Computed values

At the r2SCAN meta-GGA level, cubic K₂ScIO₆ in Fm3̄m shows a magnetization M of 0.0 μB per atom.
At the r2SCAN+rVV10 level, tetragonal Y₂Cu₃As₄ in I4/mmm shows a magnetization M of 0.0 μB per atom.